DFT results

formula & symmetry & case & theory & remark & mean electron effective mass [electron masses] \\
\hline
NaNCO & R3m, #160 & - & DFT (LDA) & - & 0.60 \\
ZrSiC2 & R3m, #160 & - & mBJ & - & 0.53 \\
NaCl & - & at 2 GPa & DFT (PBEsol) & - & 0.38 \\
GaAl2N3 & I4/mmm & -2.25% biaxial strain in the (100) plane & DFT (PBE) & doubtful & 0.36 \\
Cu3VSe4 & P-43m, #215 & - & WC & - & 1.48 \\
InGaN2 & P3m1, #156 & -1.2% biaxial strain in the (0001) plane & GLLB-SC & - & 0.10 \\
FeAs2 & Pnnm & - & DFT (r2SCAN) & - & 1.33 \\
cubic BAs & - & at 2.5 GPa & DFT (PBEsol) & - & 0.29 \\
Cd2SSe & P-4m2, #115 & +2% uniaxial strain along [001] & GLLB-SC & - & 0.13 \\
TlYS2 & R-3m & on the lattice of KYS2 & DFT (PBEsol) & - & 0.68 \\
CaF2 & Fm-3m & - & DFT (PBE) & - & 0.55 \\
B2NP & I-42d & - & GFN1-xTB (tight binding) & - & 0.69 \\